[hybrid DFT (HSE06)] baddeleyite (zirconium(IV) oxide), nearest-neighbor C_O–Sc_Zr pair, charge +1, spin 1, on the O site with 3 Zr at a mean 2.09 Å, about C1 symmetry, nucleus: Zr with 6 O at 2.10 to 2.23 Å and 1 C at 2.37 Å, 2.37 Å from the atom with the most spin: e²qQ/h (⁹¹Zr) = -38.9 MHz, EFG asymmetry parameter η = 0.14, ∫(ρ↑ − ρ↓) dV over the atom's Voronoi cell = 0.087 electrons, s contribution to the site's PAW-sphere spin magnetisation = 0.015 electrons, p contribution to the site's PAW-sphere spin magnetisation = 0.006 electrons, d-projected spin magnetization within the atom's PAW sphere = 0.049 electrons